{"formula": "amorphous SiO2 with 4.1 F per nm²", "case": "P atom (bonded to 3 O and C) of intact adsorbed BuPO3H2, coverage 0.69 per nm²", "xc": "HSE06 ΔSCF on r2SCAN+rVV10 geometries", "remark": "not checked against measurements; one small patch, and a learned potential made the glass; the surface is metastable, as it has a lower form", "core-level P 2p3/2 binding-energy shift (relative to P bonded to 3 O and C in gaseous BuPO3H2) [eV]": 1.69}
{"formula": "pristine am-Al₂O₃ surface", "case": "P atom (bonded to 3 H, and to Al of the surface) of intact adsorbed PH3, adsorbed at an areal density of 0.90/nm²", "xc": "HSE06 ΔSCF on r2SCAN+rVV10 geometries", "remark": "not checked against measurements; one small patch, and a learned potential made the glass", "ΔBE(P 2p3/2) vs. gas-phase PH₃ (reference P bonded to 3 H) [eV]": 0.98}